First-principles data

DFT (PBE) predicts that Ta3GeSi5(001) surface in No. 5 (thickness t = 13.3 Å) has a mean NN distance of 2.573 Å, a distance between the top and bottom atomic planes of the slab of 11.47 Å and a minimum nearest-neighbour distance of 2.550 Å.

DFT (r2SCAN) predicts that niobium substituting for zirconium (site 1 of 2) in HfZr2TiSi4 in No. 6 (12.5% Nb substitution) has a density of electronic states g(E) within roughly 0.4 eV on either side of the Fermi level of 0.316 states/eV per atom.

DFT (PBE) predicts that cubic AlP(110) surface (thickness t = 3.9 Å) has a mean NN distance of 2.303 Å, a distance between the top and bottom atomic planes of the slab of 2.307 Å and a minimum nearest-neighbour distance of 2.303 Å.

DFT (PBEsol) gives zinc substituting for indium in CuPt-type InGaAs2 (1 out of 7) a substitutional energy of 0.31 eV.

GLLB-SC predicts that a nanosheet of HfTiN2Cl2 in No. 11 (1L) has a calculated smallest valence-to-conduction band gap at the same k-point of 2.306 eV.

DFT (LDA) predicts that a neutral vacancy on the phosphorus sublattice (next to 1 Al, 1 Ga and 2 In) in InGaAlP3 in No. 8 ((100) biaxial strain ε = +1.6% (indexed on the ordered crystal's axes), 36 atoms per cell) (remark: doubtful) has a total magnetic moment per cell of 0.430 μB and a largest on-site spin moment of 0.044 μB.

PBE+D3(BJ) predicts that a nanosheet of MoReS2Se2 in No. 8 (1L) has an E_form of -0.46 eV atom⁻¹.

PBE+D3(BJ) predicts that Nb2WMoS8 in No. 8 has an atomic volume of 17.7 Å³ per atom.

DFT (r2SCAN) predicts that IrAgSi2(100) surface in No. 31 (thickness t = 7.1 Å) has a density of electronic states g(E) within roughly 0.2 eV on either side of the Fermi level of 0.218 states/eV per atom.

DFT (PBEsol) predicts that molybdenum substituting for tungsten in a sheet of WTe2 (1 out of 12) has an EA of 3.59 eV.

DFT (PBE) predicts that neutral interstitial fluorine in Hf3GeO8 in No. 215 (24 atoms per supercell) has a total magnetic moment per cell of 0.996 μB and a largest on-site spin moment of 0.096 μB.

hybrid DFT (HSE06) predicts that MgGeP2(010) surface in No. 33 (thickness t = 16.3 Å) has a calculated smallest valence-to-conduction band gap at the same k-point of 2.411 eV. Measurements on bulk MgGeP2 (sphalerite, F-43m) find a band gap of 2.0 eV.

LAK predicts that Ge7C in No. 164 (remark: doubtful: it includes the strain energy of another functional's geometry) has an E_form of 0.39 eV atom⁻¹.

WC gives hexagonal close-packed Ti(0001) surface (thickness t = 4.6 Å) a density of electronic states g(E) within roughly 0.2 eV on either side of the Fermi level of 1.951 states/eV per atom.

DFT (PBEsol) gives a sheet of InBiPBr (under +2% of biaxial strain in its plane) a unit cell dimension a of 4.083 Å and a thickness between the outermost atoms of 4.790 Å.

WC gives Ba2SrHfTi2O9 in No. 156 (remark: doubtful) an orientationally averaged effective hole mass (harmonic average) of 1.138 mₑ.

r2SCAN+D3(BJ)-ATM gives a nanosheet of Ti2Sn2S4Te3Se (remark: doubtful) a work function Φ of 5.62 eV.

DFT (PBEsol) gives Mo2Re in No. 69 a density of electronic states g(E) within roughly 0.2 eV on either side of the Fermi level of 0.878 states/eV per atom and a Fermi velocity averaged over the Fermi surface of 6.534 10⁵ m/s.

DFT (PBE) predicts that wurtzite ZnS(10-10) surface (thickness t = 6.5 Å) has an ionization potential (IP) of 5.85 eV. As measured, ZnS (phase not stated) has an ionisation energy of 7.6 eV.

DFT (r2SCAN) predicts that InGa2Al2AsSb4 in No. 5 has an average distance from Ga to its 4 nearest neighbors of 2.623 Å and an average distance from In to its 4 nearest neighbors of 2.794 Å.

DFT (r2SCAN) gives the (11-20) surface of Al2O3 in R3m (9.1 Å film) an EA of 2.85 eV. In experiments on Al2O3 (amorphous), the electron affinity is 3 eV.

DFT (PBE) gives nitrogen substituting for oxygen in cubic CeO2 (6.25% N substitution) a total magnetic moment per cell of 1 μB and a largest on-site spin moment of 0.415 μB.

DFT (PBEsol) gives a neutral vacancy on the nitrogen sublattice (next to 1 Al and 3 Sc) in ScAl2N3 in No. 156 (24 atoms per supercell) a mean outward displacement of first-shell atoms from the defect site of -0.024 Å and a maximum displacement of a host atom from its unrelaxed position of 0.033 Å.

PBE+D3 predicts that zinc-blende AlAs(110) surface (thickness t = 10.1 Å) has an EA of 4.57 eV. As measured, AlAs (zincblende, F-43m) has an electron affinity of 3.5 eV (298 K).

DFT (PBEsol) gives V3C2F in No. 115 a density of electronic states g(E) within roughly 0.4 eV on either side of the Fermi level of 0.883 states/eV per atom, a spin polarisation near the Fermi level of 12.81 % and a largest on-site spin moment of 0.543 μB.

DFT (PBE) predicts that Sc2BiO4Br in No. 123 has an electron band mass of 0.87 mₑ.

revPBE predicts that rutile SnO2(001) surface in No. 136 (thickness t = 8.0 Å) has an ionization potential (IP) of 6.02 eV. When SnO2 (P42/mnm) is measured, the ionisation energy is 7.9 eV.

DFT (r2SCAN) predicts that N substituting for O in La2O3 in P6/mmm (1 in 18) has a substitutional energy of 5.39 eV.

DFT (PBE) predicts that TiMoN2(11-20) surface in No. 187 (thickness t = 7.2 Å) has a work function Φ of 4.04 eV.

DFT (PBEsol) predicts that arsenic substituting for tellurium (site 5 of 6) in a sheet of InSb3Te6 (1 out of 12) has a unit cell dimension a of 4.182 Å, a b of 7.222 Å, a thickness between the outermost atoms of 7.417 Å, a mean dopant–neighbour distance over the 3 closest atoms of 2.738 Å and a per-atom area change ΔA/A_0 of -2.320 %.

DFT (r2SCAN) predicts that alpha-quartz SiO2(0001) surface in No. 154 (thickness t = 9.1 Å) has an EA of 4.29 eV. As measured, SiO2 (amorphous) has an electron affinity of 0.9 eV (300 K, approximate).

DFT (PBE) gives a (100) surface slab of RuP (thickness ≈ 8 Å, Sb substituted for the outermost P) a work function Φ of 4.32 eV.